Calculated properties

compound  system  functional  remark  log10 of the equilibrium fractional coverage by the intact molecule, ignoring reactions (250 °C)
amorphous Si3N4 with surface densities of 4.3 NH2 and 4.3 NH per nm²  phenol adsorbed, in-plane cell area 1.16 nm², pressure of the gas 10 Pa  transition-state theory on HSE06-D3(BJ)//r2SCAN+rVV10  not checked against measurements; one patch of a glass that a learned potential made; the slab has a lower form  -2.9
bare TiN(100)  1-hexyne adsorbed, 1.16 nm² cell, gas at 10 Pa  transition-state theory on r2SCAN+rVV10  not checked against measurements  -3.5